Simulation summary

Si-decorated Σ13 [001](510) symmetrical tilt boundary in fcc copper, Cu-site substitution, solute areal density 3.07 nm⁻² / r2SCAN / d_min(Si-Cu) 2.28 angstrom / silicon solute charge by Bader partitioning 0.20 e / segregation-induced normal expansion of the grain boundary, relative to the undecorated boundary -0.01 angstrom